DFT results

| Formula | Symmetry | Case | Theory | Remark | Defect formation enthalpy ΔH_f [eV] |
|---|---|---|---|---|---|
| ordered MoS1.5Te0.5 | Pmc2_1 | neutral Mo-on-Te antisite defect, pure-element reservoirs, 24-atom supercell | r²SCAN | doubtful: it includes the strain energy of another functional's geometry | 3.65 |
| Rh2PtAl | I-4m2 | neutral Rh vacancy (site 2 of 2), 32-atom cell, from the pure elements | SevenNet-0 (machine-learned potential) | - | 0.93 |
| ordered Mg1.5Zn0.5In | P4/mmm | neutral In vacancy, pure-element reservoirs, 24-atom supercell | PET-OMAD-S (machine-learned potential) | - | 0.84 |
| Ga8 In1 Zn6 | R-3 | neutral Zn vacancy, pure-element reservoirs, 30-atom supercell | PBEsol | - | 0.28 |
| Hf2 Nb1 Si8 Ti1 | C222 | neutral Nb-on-Hf antisite defect, pure-element reservoirs, 36-atom supercell | rev-vdW-DF2 | doubtful: it includes the strain energy of another functional's geometry | 0.03 |
| ordered Cd0.125Zn0.875O | P3m1 | neutral O vacancy (site 1 of 8), pure-element reservoirs, 48-atom supercell | r²SCAN | - | 4.20 |
| Ta3W2N5 | Amm2 | neutral Ta-on-W antisite (site 1 of 2), 50-atom cell, from the pure elements | PBEsol | - | -2.14 |
| Ca2 Co1 Cu1 N2 | Pmmm | neutral N vacancy (next to 2 Co), pure-element reservoirs, 24-atom supercell | MACE-MPA-0 (machine-learned potential) | - | 3.47 |
| Co7 Pd1 | P-6m2 | neutral Co vacancy (site 3 of 3), 24-atom supercell, Co-rich conditions | r²SCAN | - | 1.63 |
| Ca3Cu2Ni2As4 | P-3m1 | neutral Ni vacancy, 33-atom cell, from the pure elements | r²SCAN | - | 1.30 |
| Ir9 Sc2 Zr1 | P4/mmm | neutral Ir vacancy (site 3 of 4), pure-element reservoirs, 24-atom supercell | PET-OMAD-S (machine-learned potential) | - | 2.19 |
| Se2 Te1 | C2 | neutral Te vacancy, 24-atom supercell, Te-rich conditions | HSE06+D3(BJ) | doubtful: it includes the strain energy of another functional's geometry | 2.12 |